Simulation summary

compound, symmetry, system, functional, remark, substitution energy E_sub [eV]
ilmenite-type MgGeO3, R-3, "W substituting for Mg, 1 in 8", HSE06, doubtful: it includes the strain energy of another functional's geometry, 7.87
MnAu5Al, "P4/mmm, No. 123", "zinc substituting for manganese, 1/4 substitution", PBEsol, -, -0.50
Hf4Zr2CN5, "C2/m, No. 12", "oxygen substituting for nitrogen (site 2 of 3), 1/15 substitution", TM, doubtful: it includes the strain energy of another functional's geometry, -1.39
Ca2Sb2O7, "Fd-3m, No. 227", "bismuth substituting for antimony, 1/8 substitution", LDA, doubtful: it includes the strain energy of another functional's geometry, 2.40